First-principles data

Task: estimate the r2SCAN+D3(BJ) result for an ultrathin sheet of BiIn2SbTe6 (Pm) (2 layers thick).
Answer: mean distance to the nearest neighbour 2.968 Å, height between the outermost atoms 17.43 Å and mean spacing of the layers 10.26 Å

Q: What does DFT (r2SCAN) give for the (110) Rh5Cu surface (P4/mmm) (film thickness 7.6 Å)?
A: The mean distance to the nearest neighbour is 2.593 Å, the distance between the film's outermost nuclei is 5.610 Å and the shortest distance between two atoms is 2.576 Å.

Q: What does hybrid DFT (HSE06) give for the (010) surface of Cd2HgSe2Te (Imm2) (11.1 Å film)?
A: The mean distance to the nearest neighbour is 2.659 Å, the distance between the film's outermost nuclei is 9.606 Å and the shortest distance between two atoms is 2.597 Å.

Q: What does DFT (r2SCAN) give for the (110) Ti2TaMo3 surface (P4mm) (film thickness 8.9 Å)?
A: The mean distance to the nearest neighbour is 2.625 Å, the distance between the film's outermost nuclei is 6.710 Å and the shortest distance between two atoms is 2.550 Å.